| Crystal | Symmetry | Method | Result |
|---|---|---|---|
| trigonal LuCuHgAs2 | P3m1 | PET-MAD-S 1.6 (machine-learned potential) | VRH shear modulus G 28.44 GPa; E_Hill 74.57 GPa; c11 114.8 GPa; c12 41.57 GPa; c13 45.57 GPa; c33 98.11 GPa |
| Ba2Na4Sn2SeS5Te2 | Cm | PET-OMat-S+D3(BJ) (machine-learned potential) | VRH shear modulus G 15.23 GPa; E_Hill 38.64 GPa; ν (Hill average) 0.268; longitudinal wave velocity of the polycrystalline aggregate 3.385 km s⁻¹; v_t (polycrystal) 1.904 km s⁻¹; Θ_D (elastic) 209.9 K |